In2AlAsSb2 in P3m1, neutral Al-on-Sb antisite (site 3 of 4), 36-atom cell, from the pure elements
functional: PBEsol
E_form: 2.08 eV

CaV2O6 in C2/m, Cr incorporated on the vanadium sublattice (Cr_{V}), 25% Cr substitution
functional: r2SCAN
total magnetic moment per cell: 1 μB
maximum local spin moment: 0.824 μB

TaNbRu5Co in P4/mmm, neutral Nb on the Ta site (NbTa), 32-atom supercell, elemental reference states
functional: PBEsol
E_form: 0.23 eV

MgCd5S6 in R3, Cu substituting for Cd (site 3 of 3), 1 in 20
functional: HISS
computed energy gap between occupied and unoccupied states: 1.689 eV
total magnetic moment per cell: 1 μB
maximum local spin moment: 0.648 μB

La2GaN3 in C2/c
functional: r2SCAN
computed E_g: 2.08 eV

LaCu3Ga4 in P4/mmm, neutral H interstitial (H_{i}), supercell of 32 atoms
functional: HSE06
electronic density of states near the Fermi level (within about 0.4 eV): 0.355 states/eV per atom

ZrSn4S6Se4 in P3m1
functional: LDA
computed widest DOS gap near the Fermi level E_F: 0.450 eV
computed energy gap between occupied and unoccupied states: 0.450 eV

(1 1 0) Ti2NbCN2 surface in I4mm, 10.7-Å-thick slab
functional: r2SCAN
surface energy σ: 1.54 J/m²

ScRhCoSi2 in I-4m2, neutral Si on the Co site (SiCo), supercell of 25 atoms
functional: WC
electronic density of states near the Fermi level (within about 0.4 eV): 0.513 states/eV per atom

Hf2BC3 in Imm2
functional: PBEsol
formation energy from the elements: -0.19 eV atom⁻¹

(1 0 0) Sr6InAl surface in I4/mmm, 11.4-Å-thick slab
functional: HSE06
electronic density of states near the Fermi level (within about 0.2 eV): 0.744 states/eV per atom

Ag2ZnF5 in Cmcm, (001) surface, 10.6 Å film
functional: r²SCAN+D3(BJ)
E_vac − E_F: 7.13 eV

In3Ga2As2Sb3 in I-4m2, (100) surface, 8.7 Å film
functional: PBEsol
ionisation energy: 4.51 eV

La2Sc2Bi2P in I4/mmm, (100) surface, 4.8 Å film
functional: PET-MAD-S 1.6 (machine-learned potential)
surface energy σ: 0.84 J/m²

ZrTi3Fe4 in P4/mmm
functional: r²SCAN-L
remark: doubtful
electronic density of states near the Fermi level (within about 0.4 eV): 0.523 states/eV per atom

Sr2Ni4GeSi in P-3m1, neutral Ni vacancy (next to 3 Ge and 3 Ni), 32-atom cell, from the pure elements
functional: r2SCAN
E_form: 0.49 eV